Calculated properties

crystal  case  theory  remark  lower limit of log10 of the uptake rate on TiN(100) over that on Al₂O₃ at 250 °C  lower limit of log10 of the uptake rate on TiN(100) over that on Al₂O₃ at 350 °C  upper bound on log10(r_TiN(100)/r_Al₂O₃) at 250 °C  upper bound on log10(r_TiN(100)/r_Al₂O₃) at 350 °C
bare TiN(100) against amorphous Al₂O₃ terminated by 7.2 OH per nm²  initial uptake of bis(ethylbenzene)molybdenum after the inhibitor pyridine (100 Pa; a full layer wherever it stays), P_prec = 10 Pa  transition-state theory on r2SCAN+rVV10 (no better than guessing on published processes)  this method missed its lab check on sticking probabilities; first steps on ideal surfaces, not a film's selectivity; one patch of a glass that a learned potential made; the limits are for a further step that takes 1 s or no time; the slab has a lower form; this approach missed its lab check on selectivity; uptake on Al2O3 may be too low; uptake on TiN(100) is rough  -15.1  -12.6  -12.3  -8.0